DFT results

* Pb$_2$Al$_2$ZrCa (I4mm): PET-MAD-S 1.6 (machine-learned potential) lowest Γ-point phonon frequency excluding acoustic modes (imaginary reported as negative) 58.16 1/cm